Computed values

Ca1 Ge2 Pd7 [I4/mmm] was studied in r2SCAN meta-GGA, where its L* value equals 80, its colour parameter a* equals 1, its color parameter b* equals 7 and its CIELAB chroma C* equals 7. Au5 Bi1 Zn4 [P4/mmm] was studied in r2SCAN meta-GGA, where its L* value equals 90, its colour parameter a* equals 0.00, its color parameter b* equals 0.00 and its CIELAB chroma C* equals 0.00. Within HSE06 hybrid DFT, F1 O4 P1 Sn1 [Pnma] is found to have a calculated smallest direct gap of 4.98 eV, a calculated E_gap with SO coupling of 4.97 eV and a calculated direct gap E_g,dir with spin-orbit coupling included of 4.98 eV. Br6 K3 Na1 Rb2 [C2/m] was studied in r²SCAN+rVV10, where its shortest Na–Br distance equals 3.11 Å, its shortest K–Br distance equals 3.21 Å and its shortest Rb–Br distance equals 3.35 Å. Within HSE06 hybrid DFT, O6 Rb1 Sc1 Ti2 [C2/c] is found to have a calculated smallest direct gap of 4.93 eV and a calculated E_gap with SO coupling of 4.89 eV. Pt8 Te1 [I4/mmm] was studied in r2SCAN meta-GGA, where its Pt 5d PDOS at E_F (states/eV/Pt atom) equals 0.98, its Te 5s PDOS at E_F (states/eV/Te atom) equals 0.048 and its Te 5p PDOS at E_F (states/eV/Te atom) equals 0.15. Bi2 In1 O6 Tl1 [R3] was studied in r²SCAN with spin–orbit coupling, where its E_g (r2SCAN+SOC) equals 2.45 eV. Within HSE06 hybrid DFT, Br6 K3 V1 [R-3c] is found to have a calculated energy band gap of 2.90 eV.